Simulation summary

At the isotropic Eliashberg theory in PBEsol level, CaRhSi$_{2}$ (Cmcm) shows a superconducting transition temperature from isotropic Eliashberg theory of 4.5 K.
At the isotropic Eliashberg theory in PBEsol level, ScAl$_{7}$ (Fm$\bar{3}$m) shows a superconducting transition temperature from isotropic Eliashberg theory of 2.6 K.
At the isotropic Eliashberg theory in PBEsol level, La$_{7}$Lu (Fm$\bar{3}$m) shows a superconducting transition temperature from isotropic Eliashberg theory of 7.8 K.
According to isotropic Eliashberg theory in PBEsol, Zr$_{4}$Cu$_{3}$ (P6/mmm) has a superconducting transition temperature from isotropic Eliashberg theory of 15.6 K.
According to isotropic Eliashberg theory in PBEsol, RhHg$_{2}$ (P4/mmm) has a superconducting transition temperature from isotropic Eliashberg theory of 0.0 K.
According to isotropic Eliashberg theory in PBEsol, CaRh$_{2}$P$_{2}$ (I4/mmm) has a superconducting transition temperature from isotropic Eliashberg theory of 1.7 K.
At the isotropic Eliashberg theory in r²SCAN level, MoB3 (R-3m) shows a superconducting transition temperature from isotropic Eliashberg theory of 0.0 K.
According to isotropic Eliashberg theory in r²SCAN, LaRe$_{2}$Si$_{2}$ (Imma) has a superconducting transition temperature from isotropic Eliashberg theory of 0.0 K.
According to isotropic Eliashberg theory in r²SCAN, Y5GaAl2Si7 (P-6m2) has a superconducting transition temperature from isotropic Eliashberg theory of 5.4 K.